We ran transition-state theory on r²SCAN+rVV10 on tetrakis(ethylmethylamido)hafnium adsorbed on a full inhibitor layer of trimethoxy(propyl)silane (bound by Si(nPr)(OMe)3 → SiC5H13O2* + CH2O* + ½ H2; 2.0 per nm²), less one molecule per cell, on clean tungsten (110) surface (1.48 nm² cell) (remark: not checked against measurements; the reference layer relaxed to a lower form; with estimated vibrations) and found that its Arrhenius desorption activation energy of the intact molecule at 250 °C is 1.26 eV, its log10 of the frequency factor for molecular desorption in s⁻¹ at 250 °C is 20.4, its log10 k_des (k_des in s⁻¹) for desorption of the intact molecule at 150 °C is 5.5, its log10 k_des (k_des in s⁻¹) for desorption of the intact molecule at 250 °C is 8.4 and its log10 k_des (k_des in s⁻¹) for desorption of the intact molecule at 350 °C is 10.3. We ran rev-vdW-DF2 + harmonic transition-state theory on outward diffusion of N at the ferromagnetic Co(0001) surface (2.1 N atoms/nm², from its most stable site up to 2.15 Å deep to that on the surface) and found that its log₁₀ k (T = 200 °C, k in s⁻¹) is 7.3, its log₁₀ k (T = 300 °C, k in s⁻¹) is 8.2 and its log₁₀ k (T = 400 °C, k in s⁻¹) is 8.9. When Ru(cyclo-CH2CHCHCHCHCH)(CO)3* → Ru(CO)3* + cyclo-CH2CHCHCHCHCH* on Ru(0001) is calculated with r²SCAN+rVV10//rev-vdW-DF2 (remark: this method puts whole depositions too far uphill), the energy of reaction with all species adsorbed separately is -1.06 eV. When Mg on Zr's site next to a vacancy of O in monoclinic ZrO2 (P21/c) (charge 0, on the O site with 3 Zr at 2.05 to 2.16 Å, atom: O with 3 Zr at 2.10 to 2.23 Å and 1 Mg at 2.23 Å, 2.2 Å from the defect) is calculated with HSE06 ΔSCF on r²SCAN geometries (remark: such values missed their lab check), the O 1s core-level shift relative to the same site in the perfect crystal is -0.55 eV and the O 1s XPS chemical shift vs. the mean of all oxygen sites in the defect-free crystal is -0.30 eV. We ran r2SCAN on substitutional Au paired with substitutional B in silicon-I (charge +1, C3v symmetry) and found that its average B–Si bond length (3 bonds of the defect B, 64-site supercell, single k-point) is 2.060 Å and its total spin moment m_spin is 1 μB. When the reaction Mo((CH3)3CN)2Cl2* + B* → Mo((CH3)3CN)2Cl* + BCl* on Mo(110) is calculated with harmonic transition-state theory on RPBE//rev-vdW-DF2 (remark: the barrier may be far too high, as the path may not begin at the reactant's lowest pose), the log10 of the forward reaction rate per site in s⁻¹ at unit coverages and 200 °C is -4.0, the log10 of the forward reaction rate per site in s⁻¹ at unit coverages and 300 °C is -1.1, the log10 of the forward reaction rate per site in s⁻¹ at unit coverages and 400 °C is 0.9 and the log10 of the backward rate constant in site⁻¹ s⁻¹ at 300 °C and unit coverages is 0.5. We ran ωB97M-V//ωB97X-D3(BJ) on the gas-phase dissociation GaMe(NH2)2⁺ → GaMe(NH2) + NH2⁺ (remark: not checked against measurements) and found that its energy of dissociation at 0 K is 6.33 eV. We ran r²SCAN with semicore states on an O atom (bonded to 3 Zn at 1.93 to 1.96 Å) in a-GaZnO (Ga:Zn = 1:5) (defect-free, quenched sample 1) (remark: such values missed their lab check; a learned potential made the glass) and found that its C_Q(¹⁷O) is 4.31 MHz. We ran r2SCAN on substitutional C on the Si site paired with a missing Si atom in alpha-quartz silica (P3221) (charge 0, C1 symmetry, local vibrational mode: the 5th highest of 5, in a phonon gap) (remark: may depend on the cell's size and k-points; may lie within the host's longitudinal optical band) and found that its normalized kinetic energy distribution (KED) weight in the mode for a neighboring O atom 1.39 Å away from the defect's C is 0.17, its kinetic energy distribution (KED) fraction for one oxygen atom in the vicinity of the defect is 0.15, its normalized kinetic energy distribution (KED) weight in the mode for a neighboring O atom 1.38 Å away from the defect's C is 0.14, its kinetic energy distribution (KED) fraction for the C atom in the defect is 0.13, its modal KE fraction (nearby Si, maximum of 3 values) is 0.10 and its fraction of the mode's kinetic energy on a nearby Si atom (2nd largest contribution among 3 such atoms) is 0.08. When dissociative electron attachment to gas-phase TaHF2 yielding H⁻ and TaF2 is calculated with ωB97M-V//ωB97X-D3(BJ) (remark: not checked against measurements; a ground state's spin is unsure), the minimum energy thermochemically required for the reaction at 0 K is 2.48 eV. When the In + Sn system (two neutral atoms in free space) (lowest electronic state found, relative to the separate atoms) is calculated with scalar-relativistic ωB97M-V (remark: not checked against measurements), the E_int at R = 1.4 Å is 49.09 eV, the E_int at R = 1.5 Å is 32.04 eV, the E_int at R = 1.6 Å is 20.92 eV, the E_int at R = 1.8 Å is 8.634 eV, the E_int at R = 2 Å is 3.069 eV and the E_int at R = 2.2 Å is 0.372 eV. When an O atom (bonded to 2 In and 2 Ga; 3.01 Å from the defect) at an O vacancy (charge 0; the missing O was bonded to 1 In, 1 Ga and 2 Zn; nearest metals Zn at 1.7 Å, Zn at 1.7 Å, Ga at 1.7 Å, In at 2.4 Å and In at 3.4 Å) in a-InGaZnO4 model prepared by cooling at 270 K/ps is calculated with HSE06 on r²SCAN geometries (remark: such values missed their lab check; a learned potential made the glass; includes a lasting rearrangement of the glass), the C_Q(¹⁷O) is 2.17 MHz.